{"compound": "H/Cu(111) at a coverage of 1.5 atoms/nm²", "system": "recoil ejection of CuH from the surface, kick along the outward normal to the group CuH as a whole with ligands that it shared with its neighbours, which has 9 Cu-Cu and 2 H-Cu bonds to the surface and whose Cu lies 0.96 Å below the highest atom, 0.66 nm² cell at 0 K, one trajectory after a recoil of 4.856 eV", "method": "r2SCAN molecular dynamics", "kinetic energy of the CuH along the normal (at 13.99 fs) [eV]": 4.43, "kinetic energy of the CuH along the normal (at 29.39 fs) [eV]": 3.90, "kinetic energy of the CuH along the normal (at 44.79 fs) [eV]": 3.05, "kinetic energy of the CuH along the normal (at 62.39 fs) [eV]": 2.19, "kinetic energy of the CuH along the normal (at 82.19 fs) [eV]": 1.46, "kinetic energy of the CuH along the normal (at 110.79 fs) [eV]": 0.81}